| Crystal | Symmetry | System | Method | Result |
|---|---|---|---|---|
| NiCu12Ga3 | #194 | - | DFT-r2SCAN | ΔE_f -0.07 eV atom⁻¹ |
| γ-CuI | F-43m | Te on I's site | the study of a defect (r²SCAN, against HSE06's band edges) | E_f(defect) at E_F = (E_V + E_C)/2 for the most favorable chemical potentials 0.01 eV |